Calculated properties

Fr2NiH4 (space group I4/mmm) | DFT (PBEsol) | formation energy per atom: -0.16 eV atom⁻¹
Hf4NiGa (space group P4/mcc) | DFT (PBEsol) (remark: without LO-TO splitting) | highest optical phonon frequency at Γ: 248 1/cm
Cd5Be3S7Te (space group Cm), uniaxial [010] strain of -3%, laterally clamped | r2SCAN0 | calculated lowest direct bandgap: 3.206 eV
Au4InSb3 (space group Cmmm), -1.5% biaxial strain in the (010) plane | DFT (LDA) | density of electronic states g(E) within roughly 0.2 eV on either side of the Fermi level: 0.460 states/eV per atom